First-principles data

AsP (P3m1), neutral V_P center, 36-site supercell / DFT (LDA) / electronic density of states near the Fermi level (within about 0.4 eV) 0.226 states/eV per atom
Ge6Nb2Ti (C222), neutral V_Nb center, 36-site supercell / BLYP / electronic density of states near the Fermi level (within about 0.4 eV) 0.388 states/eV per atom
BaGaO8P2 (C2/m), Se_P center, substitution level 1/8 / DFT-r2SCAN (remark: doubtful: the average over energy may be far from the value at the Fermi level itself, and can even change the other way) / electronic density of states near the Fermi level (within about 0.4 eV) 0.601 states/eV per atom
Sc2Ni2GaSi (C2/m) / r²SCAN+rVV10 / electronic density of states near the Fermi level (within about 0.4 eV) 0.651 states/eV per atom